DFT results

## Ir₂Ni (space group Cmcm)
r2SCAN results
⟨V_Bader⟩(Ni): 9.6 Å^3
⟨V_Bader⟩(Ir): 14.8 Å^3

## Bi₅Nb₂O₁₂ (space group C2/m)
r2SCAN results
atomic volume: 15 A^3/atom

## Cu₂InNiS₄ (space group I-42m)
r2SCAN results
plasma energy ħω_p: 1.14 eV
root-mean-square Fermi velocity: 2.05 ×10⁵ m/s
ρλ: 85.0 ×10⁻¹⁶ Ω m²
minimum unscreened plasma frequency: 1.05 eV
max. plasma freq.: 1.18 eV
ρλ product along the best axis: 79.2 ×10⁻¹⁶ Ω m²

## Sr2CrWO6 (space group P21/c)
r2SCAN+U results
electron effective mass: 0.70 m_0

## Gd4BC2Br3 (space group P21/m)
r2SCAN results
magnetization: 1.56 T
degree of spin polarisation at the Fermi energy: 50 %

## C₁₀H₁₆MoN₆ (space group P-1)
r2SCAN+rVV10 shifted to the HSE06 gap results
calculated absorption edge offset above Eg: 0.01 eV
direct optical absorption onset E_onset at 10 μm⁻¹: 2.45 eV
α at 589 nm (direct transitions only): 0.00 per μm
photovoltaic efficiency limit of a 0.5 μm film from direct optical transitions: 14.1 %

## BaSeO3 (space group P21/c)
HSE06 results
calculated smallest direct band-gap energy Eg,dir: 5.60 eV
calculated band gap including spin-orbit coupling: 5.60 eV

## antifluorite K2ReCl6 (space group Fm-3m)
GW (G0W0@r2SCAN) results
calculated band gap: 3.4 eV

## BiFeO₉Se₃ (space group P2₁2₁2₁)
r2SCAN+U results
main component Vzz of the EFG tensor at Bi: -27.7 ×10²¹ V/m²
electric field gradient asymmetry η at the bismuth nucleus: 0.41
abs(CQ) for Bi: 282 MHz
highest nuclear quadrupole resonance frequency of bismuth: 46.4 MHz
main component Vzz of the EFG tensor at Fe: -3.26 ×10²¹ V/m²
electric field gradient asymmetry η at the iron nucleus: 0.06

## BaBrCoO₂ (space group Cmcm)
r2SCAN+U shifted to the HSE06 gap results
long-wavelength refractive index: 1.86
ε_inf: 3.47
RI at 589 nm: 1.91
optical birefringence (λ → ∞): 0.254
double refraction for 589 nm light: 0.295
Abbe number: 24

## BaCuS₂ (space group P4/nmm)
r2SCAN results
Im ε_inter at ħω = 0.5 eV: 3.4
Im ε_inter at ħω = 0.75 eV: 2.9
Im ε_inter at ħω = 1 eV: 2.7
Im ε_inter at ħω = 1.25 eV: 2.0
Im ε_inter at ħω = 1.5 eV: 2.5
Im ε_inter at ħω = 2 eV: 1.4

## Ir₃MgSb₃V₂ (space group Cc)
r2SCAN results
ΔHf: -0.5 eV per atom

## AlAu₂InTe₄ (space group I-4)
r2SCAN+rVV10 results
hole effective mass in the ab plane: 0.49 m_0
hole effective mass along the c axis: 0.36 m_0

## Si₆VW₂ (space group C222)
r2SCAN results
Im ε_inter at ħω = 0.5 eV: 25
Im ε_inter at ħω = 0.75 eV: 10
Im ε_inter at ħω = 1 eV: 4.9
Im ε_inter at ħω = 1.25 eV: 3.8
Im ε_inter at ħω = 1.5 eV: 11
Im ε_inter at ħω = 2 eV: 27

## Mg5In4Sn2 (space group Pbam)
r2SCAN results
Sn 5p PDOS per atom integrated over occupied states: 3.3
normalized first moment of the occupied Sn 5p projected density of states about EF: -2.75 eV

## Pt3Ga2As (space group Cmcm)
r2SCAN results
spectral extent of optical hyperbolicity: 0.00 eV
mean imaginary dielectric constant ε₂ due to interband transitions at wavelengths of 800 to 2500 nm: 44